DFT results

- Sc2Br3 in C2/m: vdW-DF3-opt2 mass per unit volume 4.00 g/cm^3, energy above the lowest-energy combination of other phases -14 meV/atom
- Ca2GaGeN in P21/m: r2SCAN meta-GGA mass per unit volume 3.89 g/cm^3, energy above the lowest-energy combination of other phases -25 meV/atom, cohesion energy 3.98 eV atom⁻¹